At the r2SCAN level, PtGe2 (platinum germanide) [Pnnm] (remark: doubtful: it includes the strain energy of another functional's geometry) shows an E_f of -0.33 eV/atom.

According to r²SCAN+rVV10, a sheet of Al2TeSe [R3m] (1 layer) (remark: doubtful: it includes the strain energy of another functional's geometry) has an E_f of -0.55 eV/atom.

At the PBE level, Nb3Br8 (niobium bromide) [R-3m] (remark: doubtful: it includes the strain energy of another functional's geometry) shows an E_f of -1.06 eV/atom.

According to rev-vdW-DF2, BN [Fmm2] has an E_f of -1.37 eV/atom. Experimentally, BN (hexagonal (graphite-like), P63/mmc) has a formation enthalpy of -254 kJ/mol.

According to PBE, ordered BaSe0.75S0.25 [Pm-3m] has an E_f of -2.08 eV/atom.

According to r²SCAN+D3(BJ), a nanosheet of In3GaSe3S [Pm] (1L nanosheet) has an E_f of -0.63 eV/atom.

At the PBEsol level, WMoN (tungsten molybdenum nitride) [R3m] shows an E_f of -0.32 eV/atom.

At the LDA level, Si4GeSn3 [R3m] shows an E_f of 0.14 eV/atom.

At the optB88-vdW level, a nanosheet of FeCoO4 (iron cobalt oxide) [P2/m] (1L nanosheet) shows an E_f of -1.23 eV/atom.

According to PET-OMAD-S (machine-learned potential), ordered Hf0.5Ti0.5Si [P2_1/m] has an E_f of -0.86 eV/atom.

According to r2SCAN, ordered Mg0.6Zn0.4O [Immm] has an E_f of -2.40 eV/atom.

According to PBEsol, RbTlCl3 (rubidium thallium chloride) [Fm-3m] has an E_f of -1.30 eV/atom.

At the r2SCAN level, AlN (aluminum nitride) [F-43m] (remark: doubtful: it includes the strain energy of another functional's geometry) shows an E_f of -1.59 eV/atom. Experimentally, AlN (hexagonal, P63mc) has a formation enthalpy of -318 kJ/mol (298 K).

According to PET-OMAD-S (machine-learned potential), Sc2Nb2BC [Cm] has an E_f of -0.34 eV/atom.

According to PBE, Lu2TaNbO8 (lutetium tantalum niobium oxide) [Immm] (remark: doubtful: it includes the strain energy of another functional's geometry) has an E_f of -3.10 eV/atom.

According to PET-OMat-S (machine-learned potential), Nb6AlSn [Pm-3] has an E_f of -0.17 eV/atom.

According to PET-OMAD-S (machine-learned potential), Lu2AlGaB8 [Amm2] has an E_f of -0.32 eV/atom.

According to PBEsol, Ti2HfCN2 [I4/mmm] has an E_f of -1.55 eV/atom.

According to SevenNet-0 (machine-learned potential), Sn4GeCSi10 [Cm] has an E_f of 0.22 eV/atom.

At the PBE+D3 level, CaHgAs [P-62m] (remark: doubtful: it includes the strain energy of another functional's geometry) shows an E_f of -0.62 eV/atom.

At the PET-OMAD-S (machine-learned potential) level, a sheet of BiSb3Se2Te4 shows an E_f of -0.19 eV/atom.

At the LDA level, CdZn5O6 [P3m1] shows an E_f of -1.57 eV/atom.

At the PET-MAD-S 1.6 (machine-learned potential) level, TlGaTe2 (thallium gallium telluride) [I4/mcm] shows an E_f of -0.48 eV/atom.

According to PBEsol, InGaS3 (indium gallium sulfide) [R3c] has an E_f of -0.58 eV/atom.

At the PBE level, Ga2CO [R3m] (remark: doubtful: it includes the strain energy of another functional's geometry) shows an E_f of -0.44 eV/atom.

At the LDA level, Sc4AlInN6 (scandium aluminum indium nitride) [C2/m] (remark: doubtful: it includes the strain energy of another functional's geometry) shows an E_f of -1.80 eV/atom.

At the PBE+D3 level, ordered In0.5Ga0.5P [P3m1] (remark: doubtful: it includes the strain energy of another functional's geometry) shows an E_f of -0.31 eV/atom.

According to SevenNet-l3i5 (machine-learned potential), ordered GeS1.25Se0.75 [Cm] has an E_f of -0.16 eV/atom.

According to optB88-vdW, Ge4SnSiN8 [Pm] (remark: doubtful: it includes the strain energy of another functional's geometry) has an E_f of -0.19 eV/atom.

At the PBEsol level, GeSi2N4 [P2_1/m] (remark: doubtful) shows an E_f of -0.90 eV/atom.

At the r2SCAN level, ordered Sn0.5Si0.5O2 [Pmn2_1] (remark: doubtful: it includes the strain energy of another functional's geometry) shows an E_f of -2.29 eV/atom.

At the PET-OMat-S (machine-learned potential) level, Hf2TaC3 (hafnium tantalum carbide) [Immm] shows an E_f of -0.93 eV/atom.